Simulation summary

- the gas-phase dissociative ionization e⁻ + AlHI2 → AlHI + I⁺ + 2 e⁻: B2GP-PLYP-D3(BJ)//ωB97X-D3(BJ) (remark: not checked against measurements) E_th (thermochemical, 0 K) 13.73 eV
- gas-phase dissociative ionization e⁻ + NHEt → NEt⁺ (rearranged) + H + 2 e⁻, parent molecule: ethylaminyl radical: PBE0-D3(BJ)//ωB97X-D3(BJ) (remark: not checked against measurements) E_th (thermochemical, 0 K) 10.45 eV
- gas-phase dissociative electron attachment e⁻ + THF → C4H7O (SMILES [CH]1CCCO1) + H⁻, parent molecule: tetrahydrofuran: CCSD(T)//ωB97X-D3(BJ) (remark: not checked against measurements) E_th (thermochemical, 0 K) 3.23 eV
- gas-phase dissociative electron attachment e⁻ + SnMe3(NCO) → SnMe2(NCO)⁻ + CH3: r2SCAN-D4//ωB97X-D3(BJ) (remark: not checked against measurements) E_th (thermochemical, 0 K) 0.32 eV
- gas-phase dissociative electron attachment e⁻ + RuMeF3 → RuF3⁻ + CH3: ωB97M-V//ωB97X-D3(BJ) (remark: not checked against measurements; a ground state's spin is unsure) E_th (thermochemical, 0 K) -0.97 eV
- gas-phase dissociative electron attachment e⁻ + TiMeF3 → TiMeF2⁻ + F: CCSD(T)//ωB97X-D3(BJ) (remark: not checked against measurements; a ground state's spin is unsure) E_th (thermochemical, 0 K) 5.31 eV
- the gas-phase dissociative electron attachment e⁻ + Mo(PF3)5 → Mo(PF3)4⁻ + PF3: PBE0-D3(BJ)//ωB97X-D3(BJ) (remark: not checked against measurements) E_th (thermochemical, 0 K) -0.57 eV
- electron-impact ion-pair formation from gas-phase GeF2I2 giving GeFI2⁺ and F⁻: PBE0-D3(BJ)//ωB97X-D3(BJ) (remark: not checked against measurements) E_th (thermochemical, 0 K) 9.65 eV
- the gas-phase dissociative electron attachment e⁻ + ZnH(SH) → ZnH⁻ + SH: PBE0-D3(BJ)//ωB97X-D3(BJ) (remark: not checked against measurements) E_th (thermochemical, 0 K) 2.84 eV
- gas-phase electron-impact dissociative ionization e + CoCl3 → CoCl2⁺ + Cl + 2e: ωB97M-V//ωB97X-D3(BJ) (remark: not checked against measurements) E_th (thermochemical, 0 K) 12.43 eV
- gas-phase reaction e + HNC → CN + H⁺ + 2e, parent molecule: hydrogen isocyanide: ωB97M-V//ωB97X-D3(BJ) E_th (thermochemical, 0 K) 18.57 eV
- gas-phase dissociative electron attachment e⁻ + WO2(OEt)2 → WO(OEt)2⁻ + O: ωB97M-V//ωB97X-D3(BJ) (remark: not checked against measurements) E_th (thermochemical, 0 K) 6.28 eV
- gas-phase dissociative electron attachment e⁻ + ZnH(NHtBu) → Zn(NHtBu)⁻ + H: ωB97M-V//ωB97X-D3(BJ) (remark: not checked against measurements) E_th (thermochemical, 0 K) 2.23 eV
- gas-phase dissociative ionization e⁻ + Ir(thd) → Ir + thd⁺ (rearranged) + 2 e⁻, thd: 2,2,6,6-tetramethyl-3,5-heptanedionato: B2GP-PLYP-D3(BJ)//ωB97X-D3(BJ) (remark: not checked against measurements; includes a large, rough spin-orbit shift) E_th (thermochemical, 0 K) 9.45 eV
- the gas-phase dissociative electron attachment e⁻ + SbH2(NEtMe) → SbH(NEtMe) + H⁻: r2SCAN-D4//ωB97X-D3(BJ) (remark: not checked against measurements) E_th (thermochemical, 0 K) 1.85 eV
- gas-phase dissociative ionization e⁻ + BMeEt → BEt + CH3⁺ + 2 e⁻: ωB97M-V//ωB97X-D3(BJ) (remark: not checked against measurements) E_th (thermochemical, 0 K) 12.92 eV
- gas-phase reaction e + CHFClI → CFClI + H⁺ + 2e: PBE0-D3(BJ)//ωB97X-D3(BJ) E_th (thermochemical, 0 K) 17.51 eV
- dissociative electron capture by Sn(SH)2 in the gas phase giving Sn(SH) + SH⁻: ωB97M-V//ωB97X-D3(BJ) (remark: not checked against measurements) E_th (thermochemical, 0 K) 0.81 eV
- gas-phase electron-impact dissociative ionization e + GeF3Cl → GeF2Cl⁺ + F + 2e: B2GP-PLYP-D3(BJ)//ωB97X-D3(BJ) (remark: not checked against measurements) E_th (thermochemical, 0 K) 14.61 eV
- electron-impact ion-pair formation from gas-phase SiHFCl giving SiHCl⁺ and F⁻: B2GP-PLYP-D3(BJ)//ωB97X-D3(BJ) (remark: not checked against measurements) E_th (thermochemical, 0 K) 10.81 eV
- dissociative electron attachment to gas-phase RuF3(OH) producing RuF3⁻ and OH: CCSD(T)//ωB97X-D3(BJ) (remark: not checked against measurements; a ground state's spin is unsure) E_th (thermochemical, 0 K) -0.32 eV
- gas-phase dissociative ionization e⁻ + SiMe2(OEt)2 → SiMe(OEt)2 + CH3⁺ + 2 e⁻: ωB97M-V//ωB97X-D3(BJ) (remark: not checked against measurements) E_th (thermochemical, 0 K) 13.89 eV
- dissociative electron attachment to gas-phase SiHBr3 yielding SiHBr2⁻ + Br: ωB97M-V//ωB97X-D3(BJ) (remark: not checked against measurements) E_th (thermochemical, 0 K) 1.22 eV
- dissociative electron attachment to gas-phase HNO3 yielding O⁻ and HONO, parent molecule: nitric acid: PBE0-D3(BJ)//ωB97X-D3(BJ) (remark: not checked against measurements) E_th (thermochemical, 0 K) 1.98 eV